Computed values

Compound & Symmetry & Functional & Theoretical lowest direct bandgap [eV] \\
\hline
CuMgP$_{2}$O$_{7}$ & No. 2 & r²SCAN+U & 2.52 \\